We ran r²SCAN on a substitutional In atom in diamond cubic Si in #227 (global-minimum configuration found for each charge state) and found that its principal value of the isotropic elastic dipole tensor, P, for q = -1 and E_F = E_VBM (positive = expansive) is 6.9 eV.

We ran HSE06 (relaxed in HSE06) on substitutional F on the O site in amorphous Ga-Zn-O (Ga:Zn = 5:1) (O site, originally CN = 3 with r(O–Ga) = 1.87, 1.93, 1.95 Å) (remark: a learned potential made the glass; not checked against measurements; one site in one model; includes a lasting rearrangement of the glass) and found that its transition level (−/+) below E_c is -0.07 eV.

When Mn incorporated on the In sublattice in bixbyite In2O3 in #206 (charge 0, spin 2, on the In site with 6 O at a mean 2.19 Å, about C2 symmetry, nucleus: O with 3 In at 2.10 to 2.18 Å and 1 Mn at 2.30 Å, 2.3 Å from the atom with the most spin, mean of 2 alike) is calculated with DD-PBE0 on HSE06 geometries, the isotropic ¹⁷O HFCC is -11.2 MHz, the ¹⁷O axial hyperfine parameter b with A∥ = a + 2b is -2.26 MHz, the ¹⁷O C_Q is -1.73 MHz and the atomic spin population (Voronoi partitioning) is 0.058 electrons.

When NH2O⁻ attack on cluster-modeled low-k organosilicate (Si(OH)3-CH3) in water with Si-C bond rupture (explicit solvation by 3 further H2O, 1 mol dm⁻³ etchant, by an associative mechanism) is calculated with ωB97M-V/C-PCM//B3LYP-D4 (remark: this method missed its lab check), the G_rel of the reactant complex (RC) at 25 °C, with the infinitely separated reactants set to zero is -21.8 kJ mol⁻¹, the free energy of the Si–O bond-forming transition state TS1 relative to the isolated reactants at 25 °C is 25.4 kJ mol⁻¹, the free energy ΔG of the reaction intermediate referenced to infinitely separated reactants (adduct, 25 °C) is 14.1 kJ mol⁻¹, the Gibbs energy at 25 °C of the second transition state, where the Si–C bond is cleaved and hydrogen is transferred, referenced to infinitely separated reactants is 117.5 kJ mol⁻¹ and the relative Gibbs energy of the post-reaction complex (25 °C, separated reactants as zero) is -98.4 kJ mol⁻¹.